Computed values

| Formula | Symmetry | System | Theory | Remark | Result | observed |
|---|---|---|---|---|---|---|
| SrLaBi3Nb2O11Te | P2_1 | - | r2SCANh | - | volume 15.4 Å³/atom | - |
| Li5Ni4AlTi2O12 | C2 | - | r²SCAN | - | net magnetic moment 0.17 μB/atom | - |
| Lu2Al3C3N | P6_3/mmc | temperature: 900, bands: hse06, carriers: electrons, doping: 19 | phonons at Γ and the response to a field (r2SCAN) | - | static permittivity, as AMSET was given it 74.8; polar phonon's effective energy 59 meV | - |
| NaLi2Ca3Mg3SbAs2Te3 | P31m | - | MPB, on r2SCAN with the gap of HSE06 | - | least pitch of two waveguides at 532 nm 453 nm | - |
| Mg2Zn2Si3As6S | P1 | - | r2SCANh | - | volume 22.2 Å³/atom | - |
| YbOs3PtSb12 | R-3 | - | HSE06 | - | computed least direct gap 0.65 eV | - |
| Fe5AlS8 | F-43m | - | r²SCAN | - | largest atomic moment 3.58 μB; magnetisation 0.61 T; size of the spin polarisation at Fermi level 96 % | - |
| NaLi2Sn | Fm-3m | - | r²SCAN | - | net magnetic moment 0.00 μB/atom | - |
| Mg2SeS | P-4m2 | - | HSEsol | - | computed least direct gap 3.74 eV; computed band gap with spin-orbit coupling 3.63 eV; density 2.75 g/cm³; energy above competing phases 55 meV/atom | - |
| Sr4Ta3VO12 | Im-3m | - | r²SCAN | the magnetic order is undecided | net magnetic moment 0.10 μB/atom | - |
| Pt5BeSi2 | P4/nmm | - | r²SCAN | - | highest zone-centre line's slope with pressure 3.82 cm⁻¹ per GPa; highest zone-centre line's Grüneisen parameter 1.74; highest Raman-active line's slope with pressure 3.39 cm⁻¹ per GPa; least Grüneisen parameter of a zone-centre line above 50 cm⁻¹ 1.40; bulk modulus under hydrostatic pressure 223 GPa; highest vibration at Γ, without the longitudinal shift 491 cm⁻¹ | - |
| Hf5Ge3B | P6_3/mcm | - | r²SCAN | - | density 12.00 g/cm³; energy above competing phases 10 meV/atom; cohesive energy 6.32 eV/atom; states at Fermi level 0.53 per eV per atom | - |
| ThMgAsN | R-3m | - | HSE06 | - | computed least direct gap 2.15 eV | - |
| MgZnAl2Sb2Te2 | P3m1 | - | r²SCAN | - | density 4.61 g/cm³; energy above competing phases 176 meV/atom; cohesive energy 2.87 eV/atom; states at Fermi level 0.17 per eV per atom | - |
| InGaSe3 | P3m1 | - | r2SCAN+rVV10 | - | volume 25.3 Å³/atom | - |
| In8SbAs7 | F-43m | - | r2SCAN+rVV10 | - | shear modulus 27 GPa; Young's modulus 71 GPa | - |
| CuCrS2 | P6_3mc | - | r2SCAN+DMFT at 600 K with no U on the anions | - | photon energy at which an insulator's absorption reaches 5 per μm by DMFT 1.0 eV; solar absorptance of an insulator's 200 nm film by DMFT 84 %; absorption coefficient at 633 nm by DMFT 34.7 per μm; reflectance at 633 nm by DMFT 40 % | - |
| C40 TaSi2 | P6_422 | (21-31) facet | r²SCAN | - | surface energy 2.28 J/m2 | - |
| Ag2HgSiSe3S | Cm | - | DD-r2SCANH with spin-orbit coupling | - | excess of the least direct gap over the band gap by DD-r2SCANH 0.07 eV | - |
| Cs2AgF4 | Cmce | - | r²SCAN | - | density 5.02 g/cm³; energy above competing phases -8 meV/atom; cohesive energy 3.43 eV/atom | - |
| Mg3MnO4 | Cmmm | - | r2SCAN+U | - | bulk modulus 165 GPa | - |
| TiRuSi | Pnma | (201) facet | r²SCAN | - | work function 4.24 eV | - |
| LuYMgS4 | Imma | - | r²SCAN | - | net magnetic moment 0.00 μB/atom | - |
| ZnN4H8Cl2 | C2/m | - | the Bethe-Salpeter equation (on r2SCAN's bands) | - | binding energy of the lowest singlet exciton by the Bethe-Salpeter equation 1.037 eV; height of the lowest singlet exciton above the lowest triplet 445.5 meV; best-polarised oscillator strength of the first bright exciton 3.2 per nm³; total oscillator strength of the first bright exciton 1.06 per nm³; separation of the lowest singlet from the first that isn't dark 279 meV; height of the first bright exciton above the lowest singlet 279 meV | - |
| GdBiV2O8 | I-4m2 | - | r²SCAN | - | shear modulus 43 GPa; Young's modulus 116 GPa | - |
| RbIrNbO6 | Cm | temperature: 300 | Boltzmann equation in r2SCAN | without scattering by spins | mean lattice thermal conductivity in r2SCAN at 300 K 1.56 W/(m K); lattice thermal conductivity in its worst direction at 300 K by the Boltzmann equation in r2SCAN 1.31 W/(m K); ratio of the best direction's lattice thermal conductivity to the worst's at 300 K by the Boltzmann equation in r2SCAN 1.39 | - |
| 10H-SiC | P3m1 | - | r2SCANh | - | computed least direct gap 4.16 eV; density 3.24 g/cm³; energy above competing phases -316 meV/atom | SiC (4H, P63mc): density = 3.2 g/cm³; SiC (cubic, F-43m): smallest direct gap = 6.0 eV (300 K) |
| Y4GeSi3O14 | Pm | - | r²SCAN | - | net magnetic moment 0.00 μB/atom | - |
| Bi2SnSe4 | R-3m | - | HSE06+D3 | - | volume 27.0 Å³/atom | - |
| perovskite LaVO3 | Pnma | - | HSE06, on the structure from r2SCAN+U | - | electronic permittivity 5.11 | - |
| MAX-phase Hf2SnN | - | - | r²SCAN | - | bulk modulus 161 GPa | - |
| Th2Sn5N2 | I4/mmm | - | r2SCAN+rVV10, from the Fermi surface | - | mean plasma frequency 4.51 eV | - |